DFT results

Within PBEsol ΔSCF on r2SCAN+rVV10 geometries, a C atom (in a molecule with no bond to the surface; bonded to 2 H, N and C; one of 3 alike) of intact adsorbed NEt3 on (101) surface of α-cristobalite SiO$_2$ with a single-silanol density of 4.9 nm⁻² (coverage 0.61 × 10¹⁴ cm⁻²) (remark: its lab check passed, but had no case like this) is found to have a C 1s BE (vs. E$_{vac}$ of the adsorbate-free surface, one-point calibration to experiment) of 291.52 eV. Within PBEsol ΔSCF on r2SCAN+rVV10 geometries, a C atom (bonded to H and 2 C; one of 3 alike) of intact adsorbed MgCp2 on ($\bar{1}$11)-oriented monoclinic HfO$_2$ after surface hydroxylation (2.3 × 10¹⁴ terminal and 2.3 × 10¹⁴ bridging OH groups/cm²) (coverage 0.76 × 10¹⁴ cm⁻²) (remark: its lab check passed, but had no case like this; partly dissociated, with a bond stretched by over 18%) is found to have a C 1s BE (vs. E$_{vac}$ of the adsorbate-free surface, one-point calibration to experiment) of 288.33 eV. A C atom (in CH3Ga; bonded to 3 H and Ga) of reacted GaMe3 (split into CH3Ga (on Mo) and 2 × CH3 (on Mo)) on Mo(110) (clean surface) (coverage 0.89 × 10¹⁴ cm⁻²) was studied in r2SCAN ΔSCF on r2SCAN+rVV10 geometries (remark: its lab check passed, but had no case like this; other products may be lower), where its C 1s core-electron binding energy (CEBE) from E$_F$ on a scale anchored to one measured line equals 283.59 eV. A C atom (in CH3; bonded to 3 H, and to O of the surface) of reacted AlMeCl2 (split into AlCl2 (on Ir and O) and CH3 (on O)) on Ir(111) surface with a 1/4 ML (2×2) oxygen overlayer in fcc hollow sites (coverage 0.98 × 10¹⁴ cm⁻²) was studied in RPBE ΔSCF on r2SCAN+rVV10 geometries (remark: its lab check passed, but had no case like this; other products may be lower), where its C 1s core-electron binding energy (CEBE) from E$_F$ on a scale anchored to one measured line equals 285.33 eV. Within RPBE ΔSCF on r2SCAN+rVV10 geometries, a C atom (bonded to H, 2 C and Hf; one of 5 alike) of intact adsorbed HfCp(NMe2)3 on Rh(111) (clean surface) (coverage 1.01 × 10¹⁴ cm⁻²) (remark: its lab check passed, but had no case like this; the hole is probably overscreened in this small cell; a charge-transfer final state, so the main line may lie higher) is found to have a C 1s core-electron binding energy (CEBE) from E$_F$ on a scale anchored to one measured line of 285.05 eV. A C atom (bonded to 3 H and Si; one of 3 alike) of intact adsorbed SiMe3(NMe2) on bare Ru(0001) (coverage 0.99 per nm²) was studied in r2SCAN ΔSCF on r2SCAN+rVV10 geometries (remark: its lab check passed, but had no case like this; the hole is probably overscreened in this small cell; a charge-transfer final state, so the main line may lie higher), where its C 1s core-electron binding energy (CEBE) from E$_F$ on a scale anchored to one measured line equals 285.13 eV. Within r2SCAN ΔSCF on r2SCAN+rVV10 geometries, a C atom (bonded to H and 2 C, and to Al of the surface) of intact adsorbed MgCp2 on bare, unpassivated (10$\bar{1}$0) AlN (coverage 1.08 × 10¹⁴ cm⁻²) (remark: its lab check passed, but had no case like this; partly dissociated, with a bond stretched by over 18%) is found to have a C 1s BE (vs. E$_{vac}$ of the adsorbate-free surface, one-point calibration to experiment) of 289.64 eV. Within r2SCAN ΔSCF on r2SCAN+rVV10 geometries, a C atom (in C2H6N; bonded to 3 H and N; one of 2 alike) of the adsorbed product of the step Si-H* + HfCp(NMe2)3 → Si-NMe2* + HfH(C5H5)(NMe2)2 on (2×1)-reconstructed Si(100) surface with each dimer atom capped by one H (coverage 0.85 × 10¹⁴ cm⁻²) (remark: the product may have lower forms) is found to have a C 1s BE (vs. E$_{vac}$ of the adsorbate-free surface, one-point calibration to experiment) of 290.14 eV. A C atom (bonded to 3 H and C; C-C 1.54 Å) of intact adsorbed AlEt3 on bare CoSi2(111), ending in a Si-Co-Si trilayer (coverage 0.91 per nm²) was studied in PBEsol ΔSCF on r2SCAN+rVV10 geometries (remark: its lab check passed, but had no case like this; at best metastable, as a reacted form is lower), where its C 1s core-electron binding energy (CEBE) from E$_F$ on a scale anchored to one measured line equals 284.23 eV. A C atom (bonded to 3 H and N; C-N 1.45 Å; one of 2 alike) of intact adsorbed Ti(NMe2)4 on bare, unpassivated (110) NiAl (coverage 1.08 × 10¹⁴ cm⁻²) was studied in PBEsol ΔSCF on r2SCAN+rVV10 geometries (remark: its lab check passed, but had no case like this; the hole is probably overscreened in this small cell; a charge-transfer final state, so the main line may lie higher), where its C 1s core-electron binding energy (CEBE) from E$_F$ on a scale anchored to one measured line equals 286.38 eV. A C atom (bonded to 2 H, C and S) of intact adsorbed EtSH on Al(111) (clean surface) (coverage 0.91 × 10¹⁴ cm⁻²) was studied in PBEsol ΔSCF on r2SCAN+rVV10 geometries (remark: its lab check passed, but had no case like this), where its C 1s core-electron binding energy (CEBE) from E$_F$ on a scale anchored to one measured line equals 285.82 eV.